DFT results

monoclinic Mg2Zn3O5 (space group Cm, monoclinic) ((001) biaxial strain, ε = -1%) was studied in DFT-PBE, where its energy relative to the unstrained cell equals 1.195 meV/atom and its mean in-plane stress, positive in tension equals -1.454 GPa. Within rev-vdW-DF2, 3R-WS2 (space group R3m) (-1% biaxial strain in the (10-10) plane) is found to have an energy relative to the unstrained cell of 1.904 meV/atom and a mean in-plane stress, positive in tension of -1.612 GPa. Within PET-MAD-S 1.6 (machine-learned potential), ThCr2Si2-type SrPd2Sb2 (space group I4/mmm) (+1.5% biaxial strain in the (001) plane, other dimensions held) is found to have an energy relative to the unstrained cell of 4.771 meV/atom and a mean in-plane stress, positive in tension of 2.083 GPa. A 2D form of cupric oxide (CuO) (uniaxial strain εyy = -1.2%, y in-plane and ⊥ shortest lattice vector) was studied in DFT-PBEsol (remark: doubtful), where its energy relative to the unstrained cell equals 1.181 meV/atom.